Calculated properties

crystal; functional; remark; result
lone Sb ad-atom on Ir(100); r2SCAN+rVV10; this method missed its lab check on barriers; minimum activation energy for surface diffusion by hopping 1.117 eV
lone Ti ad-atom on Au(100); r2SCAN+rVV10; "this method missed its lab check on barriers; the adatom is metastable, as it's lower once it enters or rearranges the surface; functionals disagree on its spin"; "minimum activation energy for surface diffusion by hopping 1.076 eV; energy barrier for the exchange mechanism with a surface atom 0.146 eV"